Calculated properties

1. alpha-MgAgSb, temperature: 300: DFT-HSE06 4-phonon scattering normalised by total scattering for heat-transporting modes at room temperature (phonon Boltzmann equation, HSE06 hybrid DFT) 26.2 %, phonon mean-free-path at a normalised accumulated thermal conductivity of 0.5 at room temperature (Peierls–Boltzmann equation, HSE06) 6.5 nm
2. barium tantalum vanadium oxide Ba2TaVO6 [I4/mmm, no. 139], temperature: 300, grain: 50: DFT-HSE06 4-phonon scattering normalised by total scattering for heat-transporting modes at room temperature (phonon Boltzmann equation, HSE06 hybrid DFT) 4.8 %, phonon mean-free-path at a normalised accumulated thermal conductivity of 0.5 at room temperature (Peierls–Boltzmann equation, HSE06) 35.2 nm, HSE06 lattice thermal conductivity for 50 nm grains normalized to the bulk value at room temperature 59 %